Simulation summary

initially clean Si(100)-p(2×2) (asymmetric dimers) with 3.4 HF/nm² added, recoil ejection of H from the surface, 1.18 nm² slab at 0 K, H launched at 3.698 eV along the outward normal from 0.08 Å below the top atom, 1 bond to substrate Si, single run by r2SCAN molecular dynamics -> height of the H atom above its initial position at 2.14 fs 0.53 Å, height of the H atom above its initial position at 4.97 fs 1.05 Å, height of the H atom above its initial position at 9.25 fs 1.56 Å, height of the H atom above its initial position at 15.4 fs 2.05 Å